Simulation summary

ordered AlSb0.75As0.25 (P-43m), silicon on the aluminum site (Si_Al), ordered phase of the alloy; r²SCAN+rVV10 with HSE06 band edges (remark: this method missed its lab check); maximum stable charge state: 1 e; lowest charge state that is stable: 0.00 e